DFT results

a (0001)-oriented trigonal In3N2Y9 surface in P-3m1 (top layer Y3In, then N, Y3In and N) was studied in DFT-r2SCAN, where its work function equals 3.57 eV.
Within DFT-HSE06, a Si_Hf-Si_Hf pair in orthorhombic hafnium oxide in Pca21 is found to have a binding energy (positive if they attract) (Fermi level at mid-gap) of 0.94 eV, a binding energy (positive if they attract) (Fermi level at the conduction band's bottom) of -0.23 eV and a binding energy (positive if they attract) (between neutral defects) of 0.94 eV.
A random alloy of Si0.967Nb0.033C in F-43m was studied in DFT-r2SCAN, where its mean nearest neighbour distances (Si–C) equals 1.89 Å and its mean nearest neighbour distances (Nb–C) equals 2.05 Å.
Within r²SCAN+rVV10, C3H2AgN3O2 in P21/c is found to have a calculated layer band gap of 1.67 eV and a calculated layer least direct gap of 1.69 eV.
Within r²SCAN with HSE06 band edges, F on O's site in PdSeO4 in C2/c (site 8f at 0.18 0.08 0.78) (remark: further charges may be stable) is found to have a unpaired electrons (charge 0) of 1 and a unpaired electrons (charge -1) of 0.00.
Mg on Ga's site in SrGaAlS4 in P4/nbm was studied in r²SCAN with HSE06 band edges (remark: further charges may be stable), where its zero phonon line (electron capture at charge 0) equals 2.93 eV, its relaxation energy (electron capture at charge 0) equals 0.73 eV, its mean phonon energy (electron capture at charge 0) equals 35 meV, its lower bound on the Huang Rhys factor (electron capture at charge 0) equals 21.0, its classical barrier to nonradiative capture (electron capture at charge 0) equals 1.67 eV and its emission peak if radiative (electron capture at charge 0) equals 2.20 eV.
The Zn_Cu defect in tetragonal copper selenophosphate in I-42m (site 4d at 0 0.5 0.25) was studied in DFT-HSE06 (remark: further charges may be stable), where its transition level above valence band (+1/0) equals 0.92 eV and its transition level below conduction band (+1/0) equals 0.03 eV.
Within DFT-r2SCAN, a (110)-oriented monoclinic Al2As4Ca3 surface in C2/c (top layer Ca, then As, from the bulk band edges) is found to have an ionization energy of 3.50 eV.
a (10-10)-oriented trigonal magnesium bromide surface in P-3m1 (top layer Br, then Mg) was studied in r²SCAN+rVV10, where its tensile surface stress averaged over directions equals 0.4 N/m.
Sb on Mg's site in MgSb2O4 in P42/mbc was studied in DD-RSH-CAM, where its transition level above valence band (+3/+1) equals 2.55 eV, its transition level below conduction band (+3/+1) equals 1.71 eV, its transition level above valence band (+1/-1) equals 3.59 eV and its transition level below conduction band (+1/-1) equals 0.67 eV.
The N_O defect in monoclinic La2MgO6Pt in P21/c (site 4e at 0.26 0.71 0.04) was studied in r²SCAN with HSE06 band edges, where its emission width at 300 K (electron capture at charge 0) equals 0.54 eV.
A B_Al-Va_Al pair in wurtzite aluminum nitride in P63mc was studied in PBE0 (remark: B_Al–v_Al can rearrange into a lower defect; v_Al can rearrange into a lower defect), where its binding energy (positive if they attract) (B_Al(0) + v_Al(+1) → B_Al–v_Al(+1)) equals 0.59 eV, its binding energy (positive if they attract) (B_Al(0) + v_Al(0) → B_Al–v_Al(0)) equals 0.52 eV, its binding energy (positive if they attract) (B_Al(0) + v_Al(-1) → B_Al–v_Al(-1)) equals 0.54 eV, its binding energy (positive if they attract) (B_Al(0) + v_Al(-2) → B_Al–v_Al(-2)) equals 0.45 eV and its binding energy (positive if they attract) (B_Al(0) + v_Al(-3) → B_Al–v_Al(-3)) equals 0.31 eV.